Simulation summary

| crystal | symmetry | case | method | remark | result |
|---|---|---|---|---|---|
| LiNaNb2O6 | Pmm2 | - | DFT-PBEsol | - | static dielectric constant ε0 72.8 |
| trigonal AlGa2P2As | P3m1, #156 | (0001) plane strained biaxially by +3.6% | DFT-r2SCAN | - | cell volume per atom 22.3 Å³/atom |
| tetragonal Zn2MgSe3 | I-4m2, #119 | -3% biaxial strain in (001), no Poisson relaxation | DFT-r2SCAN | - | elastic strain energy 18.81 meV/atom; average in-plane stress (tensile positive) -4.409 GPa |
| monoclinic W3Mo | P2/m, #10 | - | DFT-r2SCAN | - | resistivity ρ at 300 K 5.3 micro-ohm cm |
| cubic NiRuMo6 | Pm-3, #200 | - | DFT-HSE06 | - | bulk elastic modulus 287 GPa |
| LaPt2Ag3 | P6/mmm | - | HSE03+SOC | - | calculated E_gap 0.00 eV |
| tetragonal HgCuAgGeSe4 | I-4, #82 | (100) plane strained biaxially by +1% | DFT-PBEsol | - | cell volume per atom 24.4 Å³/atom |
| cubic Ru3ZrC | Pm-3m, #221 | - | optB86b-vdW | - | min. optical phonon freq. at Γ (imag. as negative) 160.6 1/cm |
| hexagonal SnCuY | P6_3mc, #186 | constrained to the ZrCuSn lattice | DFT-HSE06 | - | DOS within ~0.2 eV of EF 0.121 states/eV per atom |
| tetragonal Al3W4 | I4/mmm, #139 | - | PET-OMat-S (machine-learned potential) | - | min. optical phonon freq. at Γ (imag. as negative) 82.04 1/cm |
| MgZr3N | Pmmm | -3.6% biaxial strain in the (100) plane, other dimensions held | DFT-r2SCAN | - | min. optical phonon freq. at Γ (imag. as negative) 146.0 1/cm |
| triclinic SnHfSe4 | P-1, #2 | - | r²SCAN+D3(BJ) | - | calculated E_gap 0.00 eV |
| rhombohedral GaIn3Se4 | R3m, #160 | uniaxial ε_[11-20] = +1.6%, ε⊥ = 0 | rVV10 | - | min. optical phonon freq. at Γ (imag. as negative) 17.83 1/cm |
| monoclinic LuFCl2 | C2/c, #15 | pressure: 16 GPa | DFT-PBEsol | - | cell volume per atom 16.0 Å³/atom |
| 3R-MoSe2 | R3m | - | HSE06+D3 | - | cell volume per atom 20.1 Å³/atom |
| Y3Ru2Cd | P4/mmm | - | DFT (LDA) | doubtful: it includes the strain energy of another functional's geometry | formation energy per atom -0.35 eV per atom |
| ZrSe3 | P21/m | -1.5% biaxial strain in the (001) plane | r²SCAN+D3(BJ) | - | min. optical phonon freq. at Γ (imag. as negative) 46.04 1/cm |
| Rb3InP2 | Ibam | - | DFT-r2SCAN | - | harmonic average of the effective mass of holes over crystal directions 1.545 m0 |
| orthorhombic AgPdTi4 | Cmmm, #65 | - | DFT-PBEsol | - | DOS within ~0.2 eV of EF 0.584 states/eV per atom; polycrystalline shear modulus in the Voigt-Reuss-Hill approximation 54.77 GPa; polycrystalline Young's modulus (Hill) 145.4 GPa; ν_VRH 0.327; longitudinal sound velocity vl (polycrystalline) 5.531 km s⁻¹; isotropic aggregate VS 2.802 km s⁻¹ |
| rhombohedral Sn3SbO4F3 | R3, #146 | - | B1WC | - | calculated E_gap 3.48 eV |
| AlRh | Cmmm | - | DFT-r2SCAN | - | cell volume per atom 13.2 Å³/atom |
| trigonal GaIn5P5As | P3m1, #156 | (11-20) plane strained biaxially by +2% | DFT-r2SCAN | - | min. optical phonon freq. at Γ (imag. as negative) 33.96 1/cm |
| rhombohedral W5Ta2 | R-3m, #166 | - | DFT-r2SCAN | without LO-TO splitting | highest Γ-point phonon frequency 206 1/cm |
| hexagonal RuBa | P6_3/mmc, #194 | - | DFT-r2SCAN | - | cell volume per atom 29.7 Å³/atom |